[r²SCAN] AmLi6O6 in No. 166: electric field gradient V_zz at Li = 0.145 ×10²¹ V/m², quadrupole asymmetry parameter for lithium = 0.29, abs(C_Q) for Li = 0.141 MHz, highest ν_NQR(Li) = 0.071 MHz, electric field gradient V_zz at O = 5.36 ×10²¹ V/m², quadrupole asymmetry parameter for oxygen = 0.32
[HSE] AlCo2Nb2Sb in No. 122: calculated band gap = 1.21 eV
[r²SCAN] Y6PtSe3S2 in C2/m: electric field gradient V_zz at S = -0.45 ×10²¹ V/m², quadrupole asymmetry parameter for sulfur = 0.86, abs(C_Q) for S = 0.754 MHz, highest ν_NQR(S) = 0.421 MHz
[r2SCAN+rVV10] C30H22F10N2O4 in No. 2: average electron effective mass = 16.00 m_0